NaBa3N (space group No. 194) by r2SCAN+rVV10 (remark: the magnetic order is undecided) → site magnetic moment (max.) 0.05 μ_B, Js 0.03 T, absolute value of the spin polarization at EF 16 %
BiSc6S4 (space group No. 194) by r2SCAN+rVV10 (remark: the magnetic order is undecided) → site magnetic moment (max.) 0.14 μ_B, Js 0.04 T, absolute value of the spin polarization at EF 14 %, energetic preference for ferromagnetism over the lowest-lying alternative ordering -1 meV per magnetic atom
V3O7 (space group I4/mmm) by r²SCAN (remark: the magnetic order is undecided) → site magnetic moment (max.) 0.82 μ_B, Js 0.10 T, absolute value of the spin polarization at EF 89 %, energetic preference for ferromagnetism over the lowest-lying alternative ordering 1 meV per magnetic atom
FeCo3Ge (space group No. 63) by r²SCAN → site magnetic moment (max.) 3.02 μ_B, Js 1.54 T, absolute value of the spin polarization at EF 37 %, energetic preference for ferromagnetism over the lowest-lying alternative ordering 111 meV per magnetic atom
MnBe2Si (space group No. 160) by PBEsol (remark: the magnetic order is undecided) → site magnetic moment (max.) 1.05 μ_B, Js 0.29 T, absolute value of the spin polarization at EF 68 %, energetic preference for ferromagnetism over the lowest-lying alternative ordering 2 meV per magnetic atom
Bi2MgMnO6 (space group No. 146) by r²SCAN → site magnetic moment (max.) 2.47 μ_B, Js 0.00 T, energetic preference for ferromagnetism over the lowest-lying alternative ordering -5 meV per magnetic atom
Ca2BiCrO6 (space group No. 36) by r2SCAN+rVV10 (remark: the magnetic order is undecided) → site magnetic moment (max.) 0.77 μ_B, Js 0.08 T, energetic preference for ferromagnetism over the lowest-lying alternative ordering 0.0 meV per magnetic atom
Ba4Rh (space group No. 64) by r²SCAN (remark: the magnetic order is undecided) → site magnetic moment (max.) 0.02 μ_B, Js 0.02 T, absolute value of the spin polarization at EF 2 %
Co3In2O8 (space group C2/m) by r2SCAN+U → site magnetic moment (max.) 0.23 μ_B, Js 0.09 T, energetic preference for ferromagnetism over the lowest-lying alternative ordering 50 meV per magnetic atom
Y5Si2Te2 (space group Cmce) by r²SCAN → site magnetic moment (max.) 0.29 μ_B, Js 0.09 T, absolute value of the spin polarization at EF 9 %
Fe4Ni3 (space group No. 139) by r²SCAN → site magnetic moment (max.) 2.94 μ_B, Js 1.96 T, absolute value of the spin polarization at EF 56 %, energetic preference for ferromagnetism over the lowest-lying alternative ordering 33 meV per magnetic atom
Bi16Ti15WO56 (space group No. 2) by r²SCAN (remark: the magnetic order is undecided) → site magnetic moment (max.) 0.52 μ_B, Js 0.02 T